DFT results

## CaCo2B6 (Immm)
r²SCAN results
average volume per atom: 8.8 Å3/atom